We ran r2SCAN on SnRu3W3Ta2Ti (P4/nmm) and found that its ΔEf is -0.24 eV atom⁻¹. When CoNiO3 (P-1) is calculated with r2SCAN+U, the ΔEf is -1.04 eV atom⁻¹. When TiCuO3 (P1) is calculated with r2SCAN+U, the ΔEf is -2.22 eV atom⁻¹. When SnAg2TeS2 (Imm2) is calculated with r2SCAN+rVV10, the ΔEf is -0.23 eV atom⁻¹. When theta-Al2Cu (I4/mcm) is calculated with LDA, the ΔEf is -0.19 eV atom⁻¹. Measurements on it find a formation enthalpy of -9.75 kcal/mol (298 K). We ran r2SCAN on IrOsSrSi2 (I-4m2) and found that its ΔEf is -0.76 eV atom⁻¹. When antiferroelectric ZrPbO3 (spin-paired calculation) is calculated with HSE06, the ΔEf is -2.54 eV atom⁻¹. We ran r2SCAN+U on CuTlO (Pnma) and found that its ΔEf is -0.60 eV atom⁻¹.